Simulation summary

r2SCAN+rVV10 gives the band of the Si-H stretch of SiH bonded to three Si (3 modes per cell) at the reacting site after the step Si-H* + SiCl4 → Si-SiCl3* + HCl on Si(100)-(2×1) with the dangling bond of each dimer atom saturated by H (lateral cell size 1.2 nm²) (remark: the product may have lower forms) an intensity-weighted average harmonic wavenumber of 2184 1/cm, a Morse-estimated fundamental ν01 of 2105 1/cm and a harmonic frequency of the deuterated isotopologue (D replacing H) of 1571 1/cm.

rev-vdW-DF2 gives the band of the symmetric N-H stretch of hydrogen-bonded NH2 bonded to Si (the lower in wavenumber of 2 such; 2 modes per cell) at the reacting site after the step N-MoF5* + NH3 → N-MoF4(NH2)* + HF (earlier: MoF6 binds at N-H and loses F as HF; one surface proton had also moved) on β-Si3N4(0001) surface terminated with 6.0 NH2 and 6.0 NH per nm² (lateral cell size 1.5 nm²) (remark: such values missed their lab check in r2SCAN+rVV10; the product may have lower forms) an intensity-weighted average harmonic wavenumber of 3363 1/cm.

rev-vdW-DF2 gives the band of the O-H stretch of OH bonded to Si (2 modes per cell) at the reacting site before the step O-H* + Hf(MeCp)2Me(OMe) → O-Hf(MeCp)2(OMe)* + CH4 on low-cristobalite SiO2(101) (single-silanol coverage: 4.9 nm⁻²) (lateral cell size 1.6 nm²) (remark: such values missed their lab check in r2SCAN+rVV10) an intensity-weighted average harmonic wavenumber of 3622 1/cm.